Calculated properties

r2SCAN+rVV10 gives an unsupported 16-cation-layer HfO2 (100) slab cleaved from the tetragonal P42/nmc phase (indexed on a 3.6 × 3.6 × 5.2 Å cell, bare) (remark: not checked against measurements) a mean d(M–O_3c) at the surface of 2.14 Å and a mean Bader charge qB of μ_3-O at the surface of -1.31 e.
r2SCAN+rVV10 predicts that a freestanding (010)-oriented monoclinic ZrO2 (P21/c) thin film with a thickness of 6 cation layers (with 2 NH3 taken up on each face per 27 Å² cell) (remark: not checked against measurements) has a mean d(M–O_3c) at the surface of 2.14 Å, a mean Bader charge qB of μ_3-O at the surface of -1.33 e, a mean surface M–(μ_2-OH) distance of 2.21 Å and a mean net Bader charge of OH bridging 2 cations at the surface of -0.73 e.